First-principles data

## AgCuLi₁₀O₈ in C2/m
PBEsol+U+D3(BJ) results
remark: doubtful
orientationally averaged effective hole mass (harmonic average): 4.015 mₑ

## BiCd₄Pd₄ in C2/m
r²SCAN results
N(E) within ~0.4 eV of EF: 0.356 states/eV per atom

## Ga5AlP5Sb in Pmm2, neutral Ga vacancy (site 2 of 5), 24-atom cell, from the pure elements
GGA-PBEsol results
remark: doubtful
energy of formation: 4.13 eV

## ordered SnS₀.₇₅Se₀.₅Te₀.₇₅ in Cm
r²SCAN results
lattice parameter a: 13.25 Å
unit-cell parameter b: 8.099 Å
cell length c: 7.635 Å

## S₅Se₂Zn₇ in Imm2, V_{S}⁰ center (site 3 of 3), 28-atom supercell
HSE results
calculated widest gap in the density of states around EF: 2.578 eV
calculated E_gap (HOMO-LUMO): 2.578 eV

## AgCuSb in P4/nmm
vdW-DF3-opt2 results
remark: without LO-TO splitting
maximum zone-center phonon frequency (no LO-TO splitting): 170 cm-1

## ordered In₀.₆₂₅Ga₀.₃₇₅P₀.₃₇₅As₀.₆₂₅ in Pmm2, V_{As}⁰ center (site 4 of 4), 32-atom cell, chemical potentials of the pure elements
PET-OMat-S (machine-learned potential) results
energy of formation: 2.21 eV

## Cu₂O₅Ru in C2/m, V_{O}⁰ center (1-fold site), 32-atom supercell
HSE results
N(E) within ~0.4 eV of EF: 0.273 states/eV per atom